Simulation summary

formula  space group  functional  total magnetic moment per atom [μB per atom]
Ti5AuZn6  Immm  DFT-r2SCAN  0.08
Na2HgZnF8  P-1  DFT-r2SCAN  0.00
Y6IrIn2  Amm2  DFT-r2SCAN  0.25
RbYNiS3  P2_1/m  r²SCAN+rVV10  0.00
MnCu5Au4  C2/m  DFT-r2SCAN  0.00
Co14NiGe  Amm2  DFT-r2SCAN  1.55
Hf2TiCo2Pd2As4  Pm  DFT-r2SCAN  0.13
NiTiVS4  Cm  DFT-r2SCAN  0.00
Bi2CrS4  C2/m  DFT-r2SCAN  0.57
Sr3CoFe2O9  C2/m  r²SCAN+U  0.73
FeGe2O4  P4122  r²SCAN+U  0.57
Li2CdIrF8  Cmmm  DFT-r2SCAN  0.08
Ca2MnRh2  Immm  DFT-r2SCAN  0.00
Cs2AcPu2O7  P1  DFT-r2SCAN  0.00
Fe3Pd12Ag  P4/mmm  DFT-r2SCAN  0.88
K4Cu3Br10  I4/mmm  r²SCAN+U+rVV10  0.02